Simulation summary

When Ta2Nb3W in Cm, no. 8 is calculated with revTPSS (remark: doubtful: it includes the strain energy of another functional's geometry), the ΔH_mix relative to Ta5W (C2/m) and Nb5W (C2/m) is 6.981 meV/atom.